Computed values

compound	space group	system	theory	result
HfS$_2$ (hafnium disulphide)	No. 166	-	r2SCAN+rVV10	F$_{vib}$ including zero-point energy at 50 K 39 meV/atom; F$_{vib}$ including zero-point energy at 100 K 36 meV/atom; F$_{vib}$ including zero-point energy at 200 K 19 meV/atom; F$_{vib}$ including zero-point energy at 298 K -7 meV/atom; F$_{vib}$ including zero-point energy at 600 K -128 meV/atom; F$_{vib}$ including zero-point energy at 1000 K -348 meV/atom
Li2Sn(OH)6·2H2O	P21/c	at 300 K	r2SCAN+rVV10	frequency at 50% cumulative lattice thermal conductivity 61 cm-1; frequency at 90% cumulative lattice thermal conductivity 157 cm-1
Co$_2$CaSi$_2$	No. 139	-	r²SCAN	compressive thermal stress along a per unit temperature rise in a fixed cell at 300 K 3.5 MPa/K; temperature derivative of thermal pressure in the b direction at 300 K 3.5 MPa/K; c-axis thermal pressure coefficient at 300 K 3.2 MPa/K
A15 RhV$_3$	-	-	r²SCAN	first moment of the normalized vanadium partial phonon density of states 233 cm-1; first moment of the normalized rhodium partial phonon density of states 176 cm-1
MoCrSr$_2$O$_6$	No. 12	-	r2SCAN+U	pressure dependence ∂ν$_i$/∂P of the highest-frequency vibration 5.4 cm-1/GPa; −d ln ω$_{max}$/d ln V 1.17; lowest Grüneisen parameter among modes from 50 cm-1 upward 0.31; bulk modulus 178 GPa
NH$_7$F$_4$	No. 161	-	r2SCAN+rVV10	constant-volume specific heat (Cv, 298 K) 1.50 J g⁻¹ K⁻¹
Ba$_5$P$_2$O$_2$	No. 69	-	r2SCAN+rVV10	mean on-site force constant Φ$_{ii}$ of Ba 75 N/m; mean on-site force constant Φ$_{ii}$ of P 58 N/m; mean on-site force constant Φ$_{ii}$ of O 74 N/m
PdBa$_4$O$_6$	No. 167	electrons	HSE06+SOC	thermoelectric power at 600 K and a carrier density of 1e+18 cm⁻³ -796 μV K⁻¹; thermoelectric power at 600 K and a carrier density of 1e+19 cm⁻³ -598 μV K⁻¹; thermoelectric power at 600 K and a carrier density of 1e+20 cm⁻³ -399 μV K⁻¹; thermoelectric power at 600 K and a carrier density of 1e+21 cm⁻³ -196 μV K⁻¹